First-principles data

am-SiO2 with a surface OH concentration of 4.1 per nm², C atom (bonded to 3 H and Al; one of 2 alike) of intact adsorbed AlHMe2, coverage = 0.69/nm2 | HSE06 ΔSCF on r2SCAN+rVV10 geometries (remark: its lab check passed, but had no case like this; one small patch, and a learned potential made the glass; the surface is metastable, as it has a lower form; at best metastable, as a reacted form is lower) | C 1s BE (vs. E_vac of the adsorbate-free surface, one-point calibration to experiment) 288.38 eV
pair of neutral Co and Tl atoms in vacuum, lowest-lying state found, measured from the free-atom dissociation limit | scalar-relativistic Hartree-Fock (remark: not checked against measurements; lacks spin-orbit coupling, which matters here) | E_int at R = 1.6 Å 17.54 eV | E_int at R = 1.8 Å 8.363 eV | E_int at R = 2 Å 4.051 eV | E_int at R = 2.2 Å 1.854 eV | E_int at R = 2.4 Å 0.798 eV
an isolated pair of neutral As and Ag atoms, lowest electronic state found, the interaction energy over the bare nuclei's repulsion | scalar-relativistic r2SCAN (remark: not checked against measurements) | screening function χ at an internuclear separation of 1.4 Å 0.00162 | screening function χ at an internuclear separation of 1.5 Å 0.00106 | screening function χ at an internuclear separation of 1.6 Å 0.000662 | screening function χ at an internuclear separation of 1.8 Å 0.000188 | screening function χ at an internuclear separation of 2 Å -4.51e-05 | screening function χ at an internuclear separation of 2.2 Å -0.000152
non-crystalline HfO2 carrying 6.7 fluorine atoms per nm² of surface, Si atom (bonded to N and 3 C) of intact adsorbed SiMe3(NMe2), coverage = 0.84/nm2 | HSE06 ΔSCF on r2SCAN+rVV10 geometries (remark: not checked against measurements; one small patch, and a learned potential made the glass; the surface is metastable, as it has a lower form) | Si 2p3/2 binding energy minus that of Si coordinated by one N and 3 C in gas-phase N-(trimethylsilyl)dimethylamine 0.74 eV
Nb2SnC MAX phase, single-crystalline, (10-10) top surface, in-plane current with I ⟂ [-12-10], specularity parameter p = 0 at all surfaces | r2SCAN + a Boltzmann size-effect model (remark: not checked against measurements; its bulk resistivity comes from a calculation that missed its lab check) | 295 K resistivity of a square nanowire, 5 nm × 5 nm cross-section 70.6 μΩ cm | 295 K resistivity of a square nanowire, 10 nm × 10 nm cross-section 49.9 μΩ cm | 295 K resistivity of a square nanowire, 20 nm × 20 nm cross-section 39.7 μΩ cm
Hf + NCO dissociation channel of the isolated Hf(NCO) molecule | PBE0-D3(BJ)//ωB97X-D3(BJ) (remark: not checked against measurements; an atom's spin-orbit lowering may be too small) | BDE at 0 K 5.24 eV
clean molybdenum (110) surface, reaction MoCl5 → MoCl4* + Cl* at a full inhibitor layer of p-toluidine (bound by toluidine → C7H8N* + ½ H2; 2.0 per nm²), surface cell area 1.54 nm² | r2SCAN+rVV10 (remark: not checked against measurements; the inhibitors move aside, over an unknown barrier) | ΔE, separated reactants → adsorbed products -2.93 eV
B-Ta2O5, Rh substitutional on Ta | r2SCAN with HSE06 band edges | lowest stable defect charge state -3 e
Ge [P63/mmc], S on Ge's site at the I3 (T2) stacking fault on (0001), charge 0 | HSE06 on r2SCAN geometries (VASP) (remark: not checked against measurements; a lower structure may be missing) | segregation energy at the site closest to the fault plane (negative = bound) -0.110 eV
AlF* → Al* + F* on NiAl(110) (Al/Ni termination) | RPBE//rev-vdW-DF2 | activation energy (Ea) relative to the adsorbed reactant state 1.47 eV | transition-state level on the energy profile, with the gas-phase reactant as zero -0.45 eV
missing oxygen atom in a low-density amorphous InGaZnO4 network of 5.53 g/cm³, EF − E_CBM = 0, Δμ = 0 with respect to ½O2 | HSE (remark: a learned potential made the glass; not checked against measurements) | inter-sample standard deviation of the defect formation energy at its most stable site, charge +2 0.17 eV | inter-sample standard deviation of the defect formation energy at its most stable site, charge 0 0.17 eV
gas-phase dissociation SiMeI → SiI + CH3 | CCSD(T)//ωB97X-D3(BJ) (remark: not checked against measurements) | BDE at 0 K 2.99 eV